Calculated properties

Pmmn TaNi3(010) on P6/mmm VB2(10-11) | r2SCAN+rVV10 | ideal work of separation (W_sep) 4.29 J/m^2 | minimum interfacial distance 1.93 Å | contact potential difference Φ(TaNi3) − Φ(VB2) 0.0285 eV
MgF2(110) on Ag2MoO4(110) | r2SCAN+rVV10 | ideal work of separation (W_sep) 0.560 J/m^2 | minimum interfacial distance 2.01 Å | interfacial dipole shift 0.213 eV